Relaxed structures from a DFT study of Ge on Y's site next to interstitial O in Y2O3 (Ia-3)

They can include metastable forms, forms that only their symmetry keeps from distorting, and reference structures, such as a clean host or a free molecule. Many lattices were held, and may come from another functional. Learned potentials proposed many of the starting structures, and made any amorphous part.

A supercell with the defect (1 Ge, 49 O and 31 Y atoms, charge +1), relaxed in r2SCAN:
81
Lattice="0 10.6089 0 0 0 -10.6089 -10.6089 0 0" pbc="T T T"
Y -10.606 0.041 -10.599
Y -2.65 2.326 -10.593
Y -7.948 8.306 -10.603
O -6.603 1.486 -9.916
O -3.817 3.952 -9.566
O -9.132 6.713 -9.558
O -1.457 9.236 -9.56
O -4.341 6.896 -9.256
O -1.029 1.493 -9.223
O -9.627 3.876 -9.237
O -3.904 1.043 -9.091
O -6.707 4.265 -9.108
O -1.41 6.36 -9.127
O -6.541 9.413 -9.084
O -9.172 9.568 -8.929
O -7.612 1.393 -8.849
Y -5.324 2.648 -8.263
Y -0.038 7.913 -8.269
Y -8.313 5.305 -7.961
Y -3.005 5.311 -7.957
Y -2.287 -0.001 -7.939
Ge -7.859 10.328 -7.923
Y -10.55 2.628 -7.637
Y -5.327 7.992 -7.626
O -9.013 0.775 -6.872
O -1.354 4.233 -6.846
O -6.704 6.42 -6.81
O -3.961 9.564 -6.803
O -4.23 3.858 -6.711
O -9.592 6.764 -6.671
O -1.057 9.092 -6.67
O -6.13 1.657 -6.504
O -7.07 9.393 -6.543
O -9.094 3.854 -6.37
O -3.848 6.71 -6.375
O -1.39 1.362 -6.349
Y -5.29 0.056 -5.316
Y -7.875 2.276 -5.319
Y -2.647 2.981 -5.34
Y -5.315 5.299 -5.326
Y -0.004 5.261 -5.306
Y -8.01 7.606 -5.303
Y -2.663 8.285 -5.301
Y -10.563 10.553 -5.291
O -3.783 1.368 -4.266
O -6.803 3.929 -4.258
O -1.492 6.665 -4.274
O -9.084 9.21 -4.198
O -9.543 1.472 -3.961
O -6.368 6.821 -3.955
O -1.062 3.786 -3.948
O -4.259 9.115 -3.936
O -6.659 1.02 -3.766
O -3.935 4.256 -3.842
O -9.238 6.341 -3.833
O -1.349 9.551 -3.814
Y -5.299 2.656 -2.983
Y -10.607 7.941 -2.979
Y -7.614 5.309 -2.666
Y -2.326 5.292 -2.671
Y -2.967 10.607 -2.675
Y -8.27 0.007 -2.619
Y -0.006 2.642 -2.341
Y -5.3 7.941 -2.333
O -1.358 1.03 -1.476
O -9.256 4.28 -1.516
O -3.937 6.336 -1.499
O -4.243 1.474 -1.365
O -6.365 3.831 -1.387
O -1.063 6.801 -1.392
O -6.643 9.536 -1.444
O -9.55 9.108 -1.304
O -1.502 3.921 -1.066
O -3.766 9.208 -1.075
O -9.121 1.394 -1.048
O -6.815 6.697 -1.036
Y -8.04 3.069 -0.019
Y -5.322 5.294 -0.004
Y -0.031 5.323 -0.016
Y -2.644 7.609 -0.015
Y -5.177 10.535 -0.011

A supercell with the defect (1 Ge, 49 O and 31 Y atoms, charge +1), relaxed in HSE06:
81
Lattice="0 10.6089 0 0 0 -10.6089 -10.6089 0 0" pbc="T T T"
Y -0.001 0.043 -10.605
Y -2.651 2.325 -10.596
O -6.615 1.478 -9.874
O -3.814 3.954 -9.562
O -9.133 6.71 -9.557
O -1.452 9.236 -9.558
O -4.329 6.893 -9.251
O -1.031 1.493 -9.227
O -9.615 3.878 -9.24
O -3.904 1.046 -9.097
O -6.701 4.262 -9.109
O -1.406 6.361 -9.13
O -6.549 9.398 -9.093
O -7.626 1.364 -8.857
O -9.175 9.555 -8.93
Y -5.309 2.659 -8.257
Y -0.038 7.91 -8.27
Y -8.312 5.303 -7.962
Y -3.005 5.316 -7.955
Y -2.284 -0.001 -7.943
Ge -7.871 10.315 -7.927
Y -10.557 2.635 -7.639
Y -5.326 7.99 -7.626
O -9.015 0.761 -6.868
O -1.354 4.236 -6.842
O -6.701 6.419 -6.806
O -3.962 9.564 -6.801
O -4.221 3.869 -6.707
O -9.585 6.756 -6.672
O -1.062 9.092 -6.672
O -7.076 9.388 -6.561
O -6.12 1.668 -6.501
O -1.387 1.365 -6.355
O -9.099 3.848 -6.374
O -3.851 6.714 -6.373
Y -5.282 0.068 -5.317
Y -7.871 2.272 -5.324
Y -2.643 2.988 -5.335
Y -5.313 5.304 -5.321
Y -0.002 5.261 -5.305
Y -8.011 7.6 -5.302
Y -2.666 8.29 -5.3
Y -10.565 10.554 -5.294
O -3.782 1.37 -4.264
O -6.8 3.93 -4.255
O -1.489 6.666 -4.271
O -9.091 9.207 -4.204
O -9.543 1.466 -3.961
O -6.369 6.821 -3.951
O -1.06 3.791 -3.946
O -4.259 9.12 -3.933
O -6.661 1.024 -3.772
O -3.932 4.255 -3.841
O -9.236 6.343 -3.836
O -1.354 9.55 -3.816
Y -5.3 2.659 -2.987
Y -0.001 7.942 -2.985
Y -7.61 5.309 -2.664
Y -2.321 5.294 -2.668
Y -2.972 10.607 -2.672
Y -8.277 0.006 -2.626
Y -0.004 2.643 -2.338
Y -5.301 7.944 -2.328
O -1.36 1.034 -1.475
O -9.249 4.274 -1.511
O -3.934 6.343 -1.496
O -4.245 1.473 -1.367
O -6.362 3.836 -1.386
O -1.06 6.8 -1.39
O -6.649 9.537 -1.444
O -9.551 9.113 -1.31
O -9.123 1.393 -1.053
O -1.496 3.922 -1.066
O -3.774 9.213 -1.066
O -6.81 6.698 -1.036
Y -8.036 3.067 -0.018
Y -5.319 5.297 -0.003
Y -0.027 5.322 -0.016
Y -2.642 7.609 -0.015
Y -7.952 8.306 0
Y -5.189 10.544 -0.014

A supercell with the defect (1 Ge, 49 O and 31 Y atoms, charge +1), relaxed in PBEsol:
81
Lattice="0 10.6089 0 0 0 -10.6089 -10.6089 0 0" pbc="T T T"
Y -0.004 0.043 -10.603
Y -2.653 2.32 -10.594
O -6.599 1.489 -9.924
O -3.822 3.948 -9.563
O -9.137 6.712 -9.557
O -1.454 9.234 -9.556
O -1.035 1.49 -9.223
O -9.621 3.879 -9.235
O -4.328 6.883 -9.248
O -3.905 1.041 -9.099
O -6.708 4.265 -9.114
O -1.407 6.36 -9.131
O -6.535 9.401 -9.1
O -9.176 9.564 -8.94
O -7.587 1.406 -8.848
Y -5.326 2.648 -8.268
Y -0.038 7.912 -8.273
Y -8.317 5.305 -7.962
Y -3.011 5.31 -7.958
Y -2.284 -0.001 -7.94
Ge -7.856 10.325 -7.923
Y -10.56 2.637 -7.632
Y -5.321 7.985 -7.62
O -9.014 0.785 -6.866
O -1.358 4.233 -6.837
O -6.703 6.42 -6.801
O -3.959 9.561 -6.795
O -4.226 3.861 -6.712
O -9.586 6.76 -6.672
O -1.061 9.098 -6.672
O -6.126 1.667 -6.494
O -7.058 9.383 -6.543
O -1.39 1.365 -6.352
O -9.105 3.855 -6.372
O -3.851 6.709 -6.375
Y -5.286 0.064 -5.314
Y -7.874 2.277 -5.316
Y -2.648 2.989 -5.337
Y -5.314 5.298 -5.324
Y -0.004 5.264 -5.305
Y -8.01 7.597 -5.298
Y -2.665 8.291 -5.302
Y -10.567 10.554 -5.291
O -3.79 1.371 -4.262
O -6.795 3.928 -4.253
O -1.484 6.668 -4.269
O -9.096 9.208 -4.198
O -9.543 1.465 -3.958
O -1.063 3.795 -3.946
O -6.369 6.811 -3.95
O -4.255 9.121 -3.933
O -6.664 1.025 -3.771
O -3.931 4.253 -3.845
O -9.235 6.344 -3.837
O -1.353 9.55 -3.821
Y -5.3 2.658 -2.988
Y -0.001 7.941 -2.986
Y -7.607 5.309 -2.663
Y -2.319 5.293 -2.669
Y -2.974 10.605 -2.676
Y -8.28 0.007 -2.623
Y -0.007 2.644 -2.334
Y -5.298 7.938 -2.328
O -1.363 1.033 -1.472
O -9.252 4.277 -1.509
O -3.932 6.339 -1.491
O -4.242 1.467 -1.368
O -6.365 3.838 -1.389
O -1.063 6.795 -1.391
O -6.646 9.529 -1.45
O -9.549 9.115 -1.307
O -9.131 1.396 -1.052
O -1.494 3.919 -1.067
O -3.771 9.205 -1.077
O -6.806 6.697 -1.037
Y -8.041 3.073 -0.02
Y -5.321 5.294 -0.003
Y -0.029 5.322 -0.015
Y -2.643 7.603 -0.014
Y -7.95 8.309 -0.002
Y -5.178 10.535 -0.02

A supercell with the defect (1 Ge, 49 O and 31 Y atoms, charge +1), relaxed in RPBE:
81
Lattice="0 10.6089 0 0 0 -10.6089 -10.6089 0 0" pbc="T T T"
Y 0 0.042 -10.601
Y -2.651 2.326 -10.592
Y -7.946 8.303 -10.604
O -6.604 1.491 -9.945
O -3.81 3.956 -9.572
O -9.126 6.707 -9.563
O -1.468 9.238 -9.562
O -4.343 6.908 -9.262
O -1.026 1.501 -9.225
O -9.632 3.87 -9.24
O -3.908 1.038 -9.082
O -6.702 4.277 -9.105
O -1.407 6.354 -9.121
O -6.526 9.394 -9.089
O -7.614 1.41 -8.86
O -9.183 9.566 -8.93
Y -5.327 2.648 -8.266
Y -0.04 7.91 -8.268
Y -8.312 5.306 -7.961
Y -3.003 5.308 -7.957
Ge -7.859 10.33 -7.914
Y -2.288 10.608 -7.936
Y -10.551 2.628 -7.634
Y -5.322 7.987 -7.626
O -9.032 0.791 -6.865
O -1.353 4.237 -6.853
O -6.7 6.416 -6.814
O -3.961 9.566 -6.808
O -4.234 3.849 -6.712
O -9.593 6.772 -6.667
O -1.053 9.086 -6.665
O -6.133 1.657 -6.505
O -7.065 9.39 -6.52
O -9.09 3.86 -6.364
O -3.838 6.703 -6.372
O -1.4 1.36 -6.342
Y -5.29 0.054 -5.316
Y -7.876 2.279 -5.315
Y -2.648 2.981 -5.341
Y -5.315 5.297 -5.327
Y -0.004 5.261 -5.306
Y -8.009 7.604 -5.299
Y -2.664 8.283 -5.3
Y -10.568 10.554 -5.284
O -3.778 1.364 -4.271
O -6.807 3.932 -4.262
O -1.496 6.662 -4.277
O -9.079 9.213 -4.197
O -9.548 1.479 -3.961
O -1.059 3.779 -3.953
O -6.362 6.827 -3.958
O -4.264 9.107 -3.94
O -6.656 1.017 -3.758
O -3.937 4.259 -3.836
O -9.239 6.338 -3.827
O -1.348 9.554 -3.805
Y -5.299 2.656 -2.98
Y -10.606 7.941 -2.977
Y -7.611 5.312 -2.667
Y -2.326 5.291 -2.672
Y -2.968 10.607 -2.677
Y -8.269 0.008 -2.616
Y -0.009 2.642 -2.342
Y -5.298 7.939 -2.335
O -1.357 1.025 -1.483
O -9.259 4.287 -1.527
O -3.937 6.332 -1.507
O -6.639 9.537 -1.452
O -4.248 1.478 -1.361
O -6.359 3.831 -1.389
O -1.057 6.807 -1.388
O -9.555 9.1 -1.299
O -1.508 3.923 -1.062
O -3.755 9.209 -1.076
O -9.12 1.395 -1.047
O -6.819 6.694 -1.032
Y -8.044 3.079 -0.028
Y -5.32 5.296 -0.005
Y -0.031 5.323 -0.016
Y -2.641 7.609 -0.015
Y -5.168 10.525 -0.008
